Li on Ga's site next to Si on Ga's site in wurtzite GaN in P63mc (charge +1, spin 1, about C1 symmetry, nucleus: Ga with 4 N at 1.93 to 1.95 Å, 1.95 Å from the atom with the most spin) was studied in DFT-HSE06 (remark: the isotropic part lacks core polarization), where its Fermi contact term for ⁶⁹Ga equals -50.1 MHz and its anisotropic part (A∥ − a_iso)/2 of the ⁶⁹Ga hyperfine interaction equals -0.66 MHz.